Computed values

Ba₂Sr₂Se₃Te (space group I4/mmm)
functional: B1WC
theoretical smallest direct gap: 2.698 eV

Na4In4As3P (space group P1)
functional: DFT-PBEsol
remark: doubtful: the gap is so narrow that the bands may be inverted
hole effective mass (harmonic mean over directions): 0.390 m0